Compound & Symmetry & Theory & Lowest optical-branch frequency at the BZ center (negative for an imaginary mode) [cm-1] \\
\hline
BeZn$_{4}$S$_{3}$Se$_{2}$ & #160 & MACE-MPA-0 (machine-learned potential) & 42.58 \\